gaseous 1-C6H12, name: 1-hexene
functional: G0W0@ωB97X-D3(BJ)//ωB97X-D3(BJ)
ionization energy of occupied level 1, counted from the highest, degenerate levels grouped: 9.8 eV
ionization energy of occupied level 2, counted from the highest, degenerate levels grouped: 11.8 eV
ionization energy of occupied level 3, counted from the highest, degenerate levels grouped: 12.1 eV
ionization energy of occupied level 4, counted from the highest, degenerate levels grouped: 12.4 eV
ionization energy of occupied level 5, counted from the highest, degenerate levels grouped: 13.0 eV
ionization energy of occupied level 6, counted from the highest, degenerate levels grouped: 13.5 eV

gaseous OCH3, name: methoxy radical
functional: G0W0@ωB97X-D3(BJ)//ωB97X-D3(BJ)
remark: not checked against measurements
ionization energy of occupied level 1, counted from the highest, degenerate levels grouped: 11.0 eV
ionization energy of occupied level 2, counted from the highest, degenerate levels grouped: 11.7 eV
ionization energy of occupied level 3, counted from the highest, degenerate levels grouped: 12.8 eV
ionization energy of occupied level 4, counted from the highest, degenerate levels grouped: 15.1 eV
ionization energy of occupied level 5, counted from the highest, degenerate levels grouped: 15.6 eV
ionization energy of occupied level 6, counted from the highest, degenerate levels grouped: 15.8 eV

gaseous SnH2(NMe3), name: dihydrido(trimethylamine)tin
functional: G0W0@ωB97X-D3(BJ)//ωB97X-D3(BJ)
ionization energy of occupied level 1, counted from the highest, degenerate levels grouped: 7.5 eV

gaseous Co(NMe2), name: (dimethylamido)cobalt
functional: G0W0@ωB97X-D3(BJ)//ωB97X-D3(BJ)
remark: not checked against measurements; a ground state's spin is unsure; spin-contaminated
ionization energy of occupied level 1, counted from the highest, degenerate levels grouped: 6.8 eV
ionization energy of occupied level 2, counted from the highest, degenerate levels grouped: 7.4 eV
ionization energy of occupied level 3, counted from the highest, degenerate levels grouped: 7.7 eV
ionization energy of occupied level 4, counted from the highest, degenerate levels grouped: 8.0 eV
ionization energy of occupied level 5, counted from the highest, degenerate levels grouped: 8.3 eV
ionization energy of occupied level 6, counted from the highest, degenerate levels grouped: 8.6 eV

gaseous Se(iPr), name: isopropylselenium
functional: G0W0@ωB97X-D3(BJ)//ωB97X-D3(BJ)
remark: not checked against measurements
ionization energy of occupied level 1, counted from the highest, degenerate levels grouped: 8.5 eV
ionization energy of occupied level 2, counted from the highest, degenerate levels grouped: 9.0 eV
ionization energy of occupied level 3, counted from the highest, degenerate levels grouped: 10.0 eV
ionization energy of occupied level 4, counted from the highest, degenerate levels grouped: 11.0 eV
ionization energy of occupied level 5, counted from the highest, degenerate levels grouped: 11.3 eV
ionization energy of occupied level 6, counted from the highest, degenerate levels grouped: 12.8 eV

gaseous SbF, name: antimony monofluoride
functional: G0W0@ωB97X-D3(BJ)//ωB97X-D3(BJ)
remark: not checked against measurements
ionization energy of occupied level 1, counted from the highest, degenerate levels grouped: 8.9 eV
ionization energy of occupied level 2, counted from the highest, degenerate levels grouped: 13.2 eV
ionization energy of occupied level 3, counted from the highest, degenerate levels grouped: 14.2 eV
ionization energy of occupied level 4, counted from the highest, degenerate levels grouped: 14.2 eV
ionization energy of occupied level 5, counted from the highest, degenerate levels grouped: 14.7 eV
ionization energy of occupied level 6, counted from the highest, degenerate levels grouped: 17.3 eV

gaseous In(hfac), name: (hexafluoroacetylacetonato)indium
functional: G0W0@ωB97X-D3(BJ)//ωB97X-D3(BJ)
ionization energy of occupied level 1, counted from the highest, degenerate levels grouped: 9.8 eV

gaseous WCl5(OtBu), name: (tert-butoxo)pentachlorotungsten
functional: G0W0@ωB97X-D3(BJ)//ωB97X-D3(BJ)
remark: not checked against measurements
ionization energy of occupied level 1, counted from the highest, degenerate levels grouped: 10.6 eV
ionization energy of occupied level 2, counted from the highest, degenerate levels grouped: 11.3 eV
ionization energy of occupied level 3, counted from the highest, degenerate levels grouped: 11.5 eV
ionization energy of occupied level 4, counted from the highest, degenerate levels grouped: 11.5 eV
ionization energy of occupied level 5, counted from the highest, degenerate levels grouped: 11.6 eV
ionization energy of occupied level 6, counted from the highest, degenerate levels grouped: 12.9 eV